Calculated properties

r2SCAN+U predicts that BaFe2O8P2 (space group P1, No. 1) has a vibrational entropy (50 K) of 18 J/(mol K) and a vibrational entropy (1000 K) of 577 J/(mol K). r2SCAN with spin–orbit coupling predicts that AsBaFMg (space group P4/nmm, No. 129) has a undoped Seebeck coefficient (a, 900 K) of -340 μV/K and a undoped Seebeck coefficient (c, 900 K) of -1124 μV/K. DFT (r2SCAN) predicts that AgO9P3 (space group C2221, No. 20) (at 300 K) has a frequency below which heat is carried (50%) of 58 cm-1. DFT (r2SCAN) gives Au2BPd3 (space group Immm, No. 71) a field gradient Vzz (Au) of -1.51 ×10²¹ V/m², a field gradient's asymmetry (Au) of 0.26, a quadrupole coupling size (Au) of 19.9 MHz and a highest NQR line (Au) of 10.1 MHz. r2SCAN+rVV10 predicts that cubic HoHg(110) covered by hexagonal Pd2Si(10-10) has a work of separation of 2.71 J/m², a shortest distance across of 2.64 Å and a contact potential of 0.94 eV. r2SCAN with spin–orbit coupling gives F6MnPt (space group R-3, No. 148) an orbital moments (spins along [−0.13 0.26 1], Mn) of -0.004 μB and an orbital moments (spins along [−0.13 1 −0.05], Mn) of -0.003 μB. r2SCAN+U+rVV10 gives Cl8H2MnRb (space group P-1, No. 2) a hole mass (at 13° from a) of 0.53 m_e and a hole mass (at 18° from b) of 2.2 m_e. r2SCAN+rVV10 with HSE06 band edges predicts that tetragonal Ga2AsP(100) [zincblende (110)] on an orthorhombic Bi2S3(100) substrate (remark: this method missed its lab check) has a conduction offset (film less substrate) of 1.64 eV. r2SCAN+rVV10 predicts that Se2Te (space group C2, No. 5) has a rms displacement along one axis at 298 K (Te) of 0.116 Å and a rms displacement along one axis at 298 K (Se) of 0.122 Å. DFT (r2SCAN) gives a dilute F solute on B's site in AlB2-type TaB2 (space group P6/mmm) (remark: with a chemical potential of -0.46 eV for the replaced atom) a heat of solution from its element of 0.57 eV. r2SCAN with spin–orbit coupling gives CoGa3Ir2 (space group P4/mmm, No. 123) an orbital moments (spins along c, Ir) of 0.008 μB and an orbital moments (spins along a, Ir) of 0.000 μB. r2SCAN+rVV10 predicts that CsIrP (space group P4/nmm, No. 129) has a field gradient Vzz (Cs) of -9.40 ×10²¹ V/m², a field gradient's asymmetry (Cs) of 0.00, a quadrupole coupling size (Cs) of 0.780 MHz, a highest NQR line (Cs) of 0.167 MHz, a field gradient Vzz (Ir) of 6.56 ×10²¹ V/m² and a field gradient's asymmetry (Ir) of 0.00. r2SCAN with spin–orbit coupling gives As2Zr (space group Pnma, No. 62) (remark: The undoped crystal's own electrons and holes change the coefficient by 10 μV/K or more up to 10²⁰ per cm³ at 300 K, up to 10²¹ at 600 K and up to 10²¹ at 900 K, and the second set's often at heavier doping and lower temperature too. Those values, of which some even have their sign reversed, hang on the overlap, and on giving electrons and holes the same relaxation time. r2SCAN can close a real gap. HSE06 gives these bands no gap) a undoped Seebeck coefficient (c, 600 K) of -14 μV/K and a undoped Seebeck coefficient (c, 900 K) of -13 μV/K. DFT (r2SCAN) predicts that Ba2O6TaYb (space group R-3, No. 148) has a calculated band gap of 0.88 eV. When BrNa (Fm-3m) is measured, the C44 is 9.7 GPa (rock-salt, single crystal, 293 K). SCAN predicts that rock-salt BrNa (space group Fm-3m, No. 225) has an elastic constant C44 of 10.9 GPa and an elastic constant C66 of 10.9 GPa. DFT (r2SCAN) gives the 193Ir Mössbauer spectrum of InIrMg2 (space group I-4m2, No. 119) a quadrupole splitting (Ir) of -1.48 mm/s, a field gradient Vzz (Ir) of -9.62 ×10²¹ V/m² and a field gradient's asymmetry (Ir) of 0.00.